Computed values

r2SCAN gives Yb4Rh7Sb6 (Im-3m) a real part of the dielectric function at 633 nm of 0.45 and an imaginary part of the dielectric function at 633 nm of 20. r²SCAN+rVV10 predicts that BiGaV<sub>2</sub>S<sub>6</sub> (P2<sub>1</sub>/m) has a d<sub>NN</sub>(Ga–S) of 2.24 Å, a d<sub>NN</sub>(V–S) of 2.29 Å and a d<sub>NN</sub>(Bi–S) of 2.60 Å.